Q: What does DFT-PBEsol give for Al4BaCaO8 in Pm?
A: The median energy of the optical transitions is 11.04 eV.

Task: estimate the hybrid DFT (HSE06) result for Cd2Hg4S3Se3 in P3m1.
Answer: mean electron mass 0.05 electron masses

Task: estimate the DFT-PBEsol result for AgHgIS in Pmma (under biaxial strain of +2.4% in the (001) plane, other dimensions fixed) (remark: doubtful: it relaxed to a cell whose proportions differ from the given one's by over 8%).
Answer: hole mass (harmonic mean over directions) 1.323 m_e, energy relative to the unstrained cell 6.135 meV/atom and mean in-plane stress, positive in tension 1.490 GPa

Q: What does DFT-PBEsol give for AlCuIrNb in P-43m?
A: The energy of formation is -0.39 eV per atom.

Q: What does DFT (r2SCAN) give for MnNi4Pd2Pt in P4/mmm?
A: The volume is 12.8 Å³ per atom.

Task: estimate the PBEsol+DMFT result for PtSe6SnTi in R3.
Answer: largest lasting moment of a d shell in the paramagnet 0.031 μB and largest instantaneous moment of a d shell 1.425 μB

Task: estimate the BEEF-vdW result for Au2LaSi2 in P4/nmm (in the unit cell of UAu2Si2).
Answer: density of states within about 0.2 eV of the Fermi level 0.306 states/eV per atom

Q: What does DFT-PBEsol give for Ag3AuBa3In2 in Cm?
A: The volume is 28.7 Å³ per atom.

Task: estimate the MACE-MPA-0 (machine-learned potential) result for Ge2PbSe2Te in P3m1.
Answer: energy of formation -0.27 eV per atom

Task: estimate the DFT (LDA) result for CrNaSe2 in P-3m1.
Answer: lowest optical phonon at the zone centre (negative if imaginary) 129.5 cm⁻¹

Task: estimate the PBEsol+DMFT result for AlPd3 in Pm-3m.
Answer: largest lasting moment of a d shell in the paramagnet 0.039 μB, largest instantaneous moment of a d shell 0.697 μB and mass enhancement of the quasiparticles 1.063

Q: What does DFT-PBEsol give for C2Cr in P6/mmm (in the unit cell of CrB2)?
A: The net moment is 0.65 μB per atom.